Calculated properties

B on Si's site next to P on Si's site in beta-Si3N4 [P63/m] (charge +1, spin 1/2, about C1 symmetry, nucleus: N with 3 Si at 1.74 Å, 2.83 Å from the atom with the most spin) was studied in r2SCAN on HSE06 geometries (remark: in a test radical the isotropic part was over 25% off the all-electron value), where its isotropic ¹⁴N hyperfine coupling a equals 7.57 MHz and its axial ¹⁴N hyperfine coupling b (A∥ = a + 2b) equals 5.42 MHz.

Within DD-PBE0 on HSE06 geometries, an oxygen monovacancy next to a silicon monovacancy (V_O–V_Si) in sinoite (disilicon dinitride oxide) (charge -1, spin 1/2, about C1 symmetry, nucleus: N with 2 Si at 1.69 Å, with the most spin) is found to have an isotropic ¹⁴N hyperfine coupling a of 51.9 MHz, an axial ¹⁴N hyperfine coupling b (A∥ = a + 2b) of 37.5 MHz, a quadrupole coupling eQVzz/h of ¹⁴N of 5.27 MHz and a net spin on the atom (in its Voronoi cell) of 0.807 electrons.

An aluminum monovacancy next to an interstitial hydrogen atom (V_Al–Hᵢ) in 2H-aluminum nitride (charge +1, spin 3/2, about Cs symmetry, nucleus: N with 3 Al at 1.88 to 1.90 Å, with the most spin, mean of 3 alike) was studied in DFT-HSE06 (remark: a state with opposed spins is lower; the ground state is unsure), where its isotropic ¹⁴N hyperfine coupling a equals 8.26 MHz, its axial ¹⁴N hyperfine coupling b (A∥ = a + 2b) equals 12.5 MHz, its quadrupole coupling eQVzz/h of ¹⁴N equals 5.78 MHz, its field-gradient asymmetry η equals 0.02, its net spin on the atom (in its Voronoi cell) equals 0.833 electrons and its net s spin on the atom (in its PAW sphere) equals 0.019 electrons.

Interstitial Fe in wurtzite GaN [P63mc] (charge +2, spin 2, about Cs symmetry, nucleus: N with 1 Fe at 1.93 Å and 4 Ga at 1.99 to 2.20 Å, 1.93 Å from the atom with the most spin) was studied in r2SCAN on HSE06 geometries (remark: in a test radical the isotropic part was over 25% off the all-electron value), where its isotropic ¹⁴N hyperfine coupling a equals 6.58 MHz and its axial ¹⁴N hyperfine coupling b (A∥ = a + 2b) equals 0.16 MHz.